At the r²SCAN level, orthorhombic LaZnSi (space group Imma, no. 74) shows a heat of formation of -0.6 eV/atom.